Calculated properties

HSE06 on r²SCAN+rVV10 geometries run on slab model of the monoclinic Hf0.5Zr0.5O2 (110) surface (P21/c, free-standing, 8 cation layers), Hf and Zr in alternate planes, with 1 × (3 O replaced by 2 N) on each face per 38 Å² cell (remark: not checked against measurements; the k-mesh can miss a band edge) finished: ionisation potential referenced to the higher of the two faces' vacuum levels = 5.64 eV, ionisation energy on the lower-vacuum-level side = 5.31 eV, higher-vacuum-level-side electron affinity = 1.76 eV, electron affinity Eea of the termination with the lower vacuum energy = 1.42 eV, calculated Eg (counting any surface states) = 3.88 eV
HSE06 on r²SCAN geometries run on non-crystalline In–Ga–Zn oxide with [In]:[Ga]:[Zn] = 1:4:1, Ga atom (bonded to 5 O; 2.80 Å from the defect) at an O vacancy holding two H (charge +2; as one H on metal and a hydroxyl; the missing O was bonded to 1 In, 1 Ga and 1 Zn; nearest metals Ga at 2.0 Å, In at 2.2 Å, Zn at 2.2 Å, Ga at 3.2 Å and Ga at 3.8 Å) (remark: such values missed their lab check; a learned potential made the glass) finished: ⁷¹Ga quadrupolar coupling constant C_Q = 18.0 MHz
PBEsol ΔSCF on r²SCAN+rVV10 geometries run on pristine CoSi2(111) terminated by a complete Si–Co–Si triple layer, O atom (in Cl2OW; bonded to W, and to Si and Co of the surface) of reacted WOCl4 (split into Cl2OW (on Co and Si), Cl (on Si) and Cl (on Co and Si)), coverage 0.91 per nm² (remark: not checked against measurements; other products may be lower) finished: O 1s binding energy shift relative to O bonded to W in gas-phase WOCl4 (work function of the adsorbate-free surface added) = -2.66 eV
r²SCAN on PBEsol geometries run on W in Im-3m, randomly placed Ar atoms on W sites, 3.0 per 100 lattice sites finished: DOS at EF = 0.42 states/(eV atom)
rev-vdW-DF2 on r²SCAN+rVV10 geometries run on individual Hf atom on a free-standing 1H-MoSe2 monolayer in which O occupies one Se site of the upper Se plane (remark: the same calculation in r2SCAN+rVV10 missed its lab check; at its deepest site the atom has taken the place of one Mo, which it pushed off; a lower state that displaces an atom of the sheet isn't counted) finished: binding energy at the most stable site, relative to the free atom (positive = bound) = 4.38 eV, relative energy of the deepest site (zero: adatom on pristine sheet) = -2.27 eV
r²SCAN+rVV10 run on hydroxylated α-cristobalite SiO2(101) (single silanols, 4.9 OH/nm²), reaction O-SiH2(NHtBu)* + NH2 → O-SiH(NHtBu)* + NH3 (hydrogen abstraction by a radical; following O-H* + SiH2(NHtBu)2 → O-SiH2(NHtBu)* + tBuNH2; the grafted Si is bonded to one O of the surface), 1.63 nm² cell finished: saddle-point distance R(N···H) of the bond formed in the reaction = 1.59 angstrom, TS bond length of the scissile Si-H bond = 1.57 angstrom, TS imaginary frequency (lower bound) = 374 cm-1
ωB97M-V//ωB97X-D3(BJ) run on gas-phase SnCl4 + Ga(CH3)3 ligand-exchange product complex before dissociation into Sn(CH3)Cl3 and Ga(CH3)2Cl, singlet (remark: not checked against measurements) finished: enthalpy relative to the separated reactants at 298 K = -126.6 kJ mol⁻¹
HSE06-D3(BJ)//r²SCAN+rVV10 run on bare (110) face of GaP, reaction AsH2C(CH3)3(g) → AsHC(CH3)3* + H* (dissociative adsorption; AsHC(CH3)3 goes to the Ga atom and H to the P atom) at two bonded surface atoms (bare Ga and bare P), 1.25 nm² cell (remark: its k-points omit Γ, so the gap may be too wide) finished: calculated pre-reaction bandgap of the thin slab with surface states included = 2.34 eV, E_HOMO − E_vac of the slab before the reaction step = -6.03 eV, position of the initial slab's lowest empty electronic state relative to E_vac = -3.69 eV, calculated gap between the highest occupied and lowest unoccupied levels of the thin slab at the transition state (surface states included) = 2.37 eV, calculated HOMO–LUMO gap of the thin slab with adsorbed reaction products (including surface states) = 2.31 eV
RPBE ΔSCF on r²SCAN+rVV10 geometries run on clean NiSi(010) slab (Miller indices referred to the Pnma cell with b shortest), surface Si atom (bonded to 4 Ni and Si, and to C of the adsorbate; 0.1 Å above the adsorbate-free surface's top heavy atom) beside intact adsorbed Cr(CO)6, coverage 0.89 per nm² (remark: its lab check passed, but had no case like this; the thin slab distorts; the surface is metastable, as it has a lower form; at best metastable, as a reacted form is lower) finished: Si 2p3/2 BE (vs. EF, one-point calibration to experiment) = 99.17 eV, Si 2p3/2 chemical shift referenced to the substrate's own Si 2p3/2 line = -0.51 eV
r²SCAN+rVV10 run on SnS-type monolayer SiGeS2 with Si and S in the upper half and Ge and S in the lower half, second-lowest form kept from a search in a 2×2 cell, on the polar form's lattice, space group P1 (remark: not checked against measurements; the gap closes away from the polar form, so it's sensitive to the k-mesh; only roughly relaxed, and may have returned to the polar or another known form) finished: total-energy difference E − E(polar) = -33.00 meV per 4-atom cell
RPBE on r²SCAN geometries run on ruthenium monoaluminide in Pm-3m, No. 221, Ga_Al, rich limits set by the pure elements or spontaneous vacancies, ignoring other compounds (remark: not checked against measurements) finished: dissolution energy of Ga from bulk Ga (Ru-rich) = -0.54 eV, dissolution energy of Ga from bulk Ga (Al-rich) = 0.73 eV
r²SCAN+rVV10 run on IrO2(110)/BaTiO3(001)/IrO2(110) capacitor (P4mm film, O-terminated electrodes) under short-circuit conditions, 11 cation planes thick, ending in BaO, rutile IrO2 strained to fit the film, single domain, polarity named as it started, at the interface that the polarization points toward (remark: not checked against measurements; the film didn't stay uniform, so its phase and any polarization are only the starting ones; an interface reacted) finished: O(film)–Ir(electrode) contacts per unit interface area = 1.3 per nm², d_min(O_film–Ir_electrode) = 1.97 angstrom, average contact length d_avg from oxygen in the film to iridium in the electrode = 1.97 angstrom, Ba(film)–O(electrode) contacts per unit interface area = 12.7 per nm², d_min(Ba_film–O_electrode) = 2.55 angstrom, average contact length d_avg from barium in the film to oxygen in the electrode = 2.92 angstrom